DD-RSH-CAM predicts that Si_La in hexagonal lanthanum(III) oxide (remark: this charge state isn't settled) has a d_min(Si–O), q = +1 of 1.63 angstrom, an off-centre displacement of the Si atom at charge +1 of 0.91 angstrom, a d_min(Si–O), q = -1 of 1.71 angstrom and an off-centre displacement of the Si atom at charge -1 of 0.98 angstrom. r2SCAN+rVV10 gives TiO2:Al (rutile, 2 Al_Ti + 1 V_O in 8 f.u.) (most stable candidate in the search, -1% biaxially strained (101) layer with P1 symmetry, rutile prototype axes) (remark: not checked against measurements) an a of 4.511 angstrom, a b of 4.489 angstrom, a c lattice parameter of 2.961 angstrom, a volume per formula unit of 29.96 Å3 and a maximum deviation of the cell angles from 90° of 1.7 deg. HSE06 predicts that Au_i in 4H-carborundum (space group P63mc, no. 186) (M_tot = 1 μ_B at q = +2, M_tot = 0 μ_B at q = +1, metastable state at q = +1) (remark: such values missed their lab check) has a Franck–Condon relaxation energy in charge state +2 after a vertical transition from charge state +1 of 0.31 eV, a Huang–Rhys factor in charge state +2, starting from the geometry of charge state +1 of 7.5, a ħω_eff, charge state q = +2, along the +2/+1 configuration coordinate of 32 meV, a Franck–Condon relaxation energy in charge state +1 after a vertical transition from charge state +2 of 0.32 eV, a Huang–Rhys factor in charge state +1, starting from the geometry of charge state +2 of 7.6 and a ħω_eff, charge state q = +1, along the +2/+1 configuration coordinate of 33 meV. r2SCAN-D4//ωB97X-D3(BJ) gives the gas-phase electron–RuClBr3 collision process yielding the RuBr3⁺ fragment ion, a neutral Cl atom and 2 free electrons (remark: not checked against measurements; a ground state's spin is unsure) a 0 K thermochemical limit for the reaction of 11.55 eV.